Within LDA, the (10-10) facet of Sc3CoAl3Sn2 (P-62m, No. 189) (film thickness 6.0 Å) is found to have a density of states within about 0.2 eV of the Fermi energy of 0.734 states/eV per atom.
Within WC, the (100) facet of Pd3Ag4 (Immm, No. 71) (film thickness 5.6 Å) (remark: doubtful) is found to have a density of states within about 0.2 eV of the Fermi energy of 0.613 states/eV per atom.
Within r²SCAN, LaRh2Si2 (I4/mmm, No. 139) is found to have a density of states within about 0.2 eV of the Fermi energy of 0.489 states/eV per atom.
The (100) facet of TiCuGeSi (P4/nmm, No. 129) (film thickness 5.4 Å) was studied in r2SCAN+rVV10, where its density of states within about 0.2 eV of the Fermi energy equals 0.613 states/eV per atom.
Sc4Zr5 (I4/mmm, No. 139) was studied in LDA, where its density of states within about 0.2 eV of the Fermi energy equals 1.433 states/eV per atom.
Within HSE06, the (10-10) facet of Zr2Ni4ZnAl (P-3m1, No. 164) (film thickness 3.5 Å) is found to have a density of states within about 0.2 eV of the Fermi energy of 0.573 states/eV per atom.
The (11-20) facet of PdNi3In6 (P3m1, No. 156) (film thickness 6.6 Å) was studied in HSE06 (remark: doubtful), where its density of states within about 0.2 eV of the Fermi energy equals 0.355 states/eV per atom.
The (110) facet of PdCuAl2 (Fm-3m, No. 225) (film thickness 12.7 Å) was studied in r2SCAN+SOC, where its density of states within about 0.2 eV of the Fermi energy equals 0.280 states/eV per atom.
Within PBEsol, HfNb2C3 (P-3m1, No. 164) is found to have a density of states within about 0.2 eV of the Fermi energy of 0.288 states/eV per atom, a G_VRH of 214.5 GPa, an E_VRH of 518.1 GPa, an elastic stiffness coefficient c11 of 568.0 GPa, an elastic stiffness coefficient c12 of 136.2 GPa and an elastic stiffness coefficient c13 of 178.2 GPa.
Within PBEsol, the (110) facet of AgCu6 (Immm, No. 71) (film thickness 10.5 Å) is found to have a density of states within about 0.2 eV of the Fermi energy of 0.329 states/eV per atom.
The (001) facet of epsilon-FeSi-type nickel monosilicide (film thickness 4.5 Å) was studied in LDA (remark: doubtful), where its density of states within about 0.2 eV of the Fermi energy equals 0.425 states/eV per atom.
Within PBEsol, the (110) facet of TiTa2 (I4/mmm, No. 139) (film thickness 7.0 Å) is found to have a density of states within about 0.2 eV of the Fermi energy of 1.616 states/eV per atom.
Within rVV10, RuCuZn2 (Fm-3m) is found to have a density of states within about 0.2 eV of the Fermi energy of 0.307 states/eV per atom and a Fermi-surface average of v_F of 6.068 10⁵ m/s.
Within HISS, Ti5WGe2Si2 (Cmmm, No. 65) is found to have a density of states within about 0.2 eV of the Fermi energy of 0.456 states/eV per atom.
YbAl2Ge2 (P-3m1, No. 164) was studied in PBEsol, where its density of states within about 0.2 eV of the Fermi energy equals 1.452 states/eV per atom.
The (110) facet of Y3Cu4Zn2 (C2/m, No. 12) (film thickness 3.9 Å) was studied in r²SCAN, where its density of states within about 0.2 eV of the Fermi energy equals 0.827 states/eV per atom.
Within PBEsol, the (001) facet of Y2InN (Cmcm, No. 63) (film thickness 9.6 Å) is found to have a density of states within about 0.2 eV of the Fermi energy of 0.544 states/eV per atom.
The (001) facet of A15 iron (film thickness 9.4 Å) was studied in HSE06, where its density of states within about 0.2 eV of the Fermi energy equals 0.360 states/eV per atom, its spin polarization near E_F equals -42.89 % and its max. atomic spin moment m_s equals 3.175 Bohr magnetons.
The (10-10) surface of MgCu3Zn2 (P63/mmc) (10.8 Å film) was studied in HSE06, where its density of states within about 0.2 eV of the Fermi energy equals 0.288 states/eV per atom.
Ti2VSi2Ge (Cmmm, No. 65) was studied in LDA, where its density of states within about 0.2 eV of the Fermi energy equals 0.642 states/eV per atom.
Within r2SCAN+SOC, the (11-20) facet of VHf2TaC4 (R-3m, No. 166) (film thickness 7.9 Å) is found to have a density of states within about 0.2 eV of the Fermi energy of 0.259 states/eV per atom.
Within TM, a thin film exposing the (001) face of trinickel phosphide (about 10 Å thick, with copper in place of the outermost nickel) is found to have a density of states within about 0.2 eV of the Fermi energy of 0.461 states/eV per atom.
The (11-20) facet of Zr4ZnGaC2 (P-6m2, No. 187) (film thickness 8.2 Å) was studied in LDA, where its density of states within about 0.2 eV of the Fermi energy equals 0.654 states/eV per atom.
The (100) facet of Zr2PtGe (P2_1/m, No. 11) (film thickness 10.2 Å) was studied in HISS, where its density of states within about 0.2 eV of the Fermi energy equals 0.449 states/eV per atom.
Within TASK, the (11-20) facet of Ti4InC2P (P-6m2, No. 187) (film thickness 6.2 Å) is found to have a density of states within about 0.2 eV of the Fermi energy of 0.554 states/eV per atom.
Within r2SCAN+SOC, the (110) facet of Ti2Mo2Rh (I4/mmm, No. 139) (film thickness 6.6 Å) is found to have a density of states within about 0.2 eV of the Fermi energy of 1.078 states/eV per atom.
A freestanding sheet of NbSn2S6 (R-3, No. 148) (1 ML) was studied in PBEsol, where its density of states within about 0.2 eV of the Fermi energy equals 0.250 states/eV per atom.
Ti5In (P-62m) was studied in PBEsol, where its density of states within about 0.2 eV of the Fermi energy equals 0.927 states/eV per atom, its G_VRH equals 52.39 GPa, its E_VRH equals 137.1 GPa, its elastic stiffness coefficient c11 equals 188.3 GPa, its elastic stiffness coefficient c12 equals 88.74 GPa and its elastic stiffness coefficient c13 equals 75.77 GPa.
Within HSEsol, the (110) facet of FeIrCo4 (Pmmm, No. 47) (film thickness 8.2 Å) (remark: not the ground state) is found to have a density of states within about 0.2 eV of the Fermi energy of 0.324 states/eV per atom, a spin polarization near E_F of -28.72 % and a max. atomic spin moment m_s of 3.317 Bohr magnetons.
The (110) surface of Zr2CoNiSb2 (I-42d) (6.4 Å film) was studied in r²SCAN, where its density of states within about 0.2 eV of the Fermi energy equals 0.487 states/eV per atom.
The (010) facet of Cu4ZnAl (C2/m, No. 12) (film thickness 3.5 Å) was studied in PBEsol (remark: doubtful), where its density of states within about 0.2 eV of the Fermi energy equals 0.519 states/eV per atom.
Within r²SCAN, the (0001) facet of Fe2Ni7 (P-31m, No. 162) (film thickness 6.0 Å) is found to have a density of states within about 0.2 eV of the Fermi energy of 0.948 states/eV per atom, a spin polarization near E_F of -70.88 % and a max. atomic spin moment m_s of 3.040 Bohr magnetons.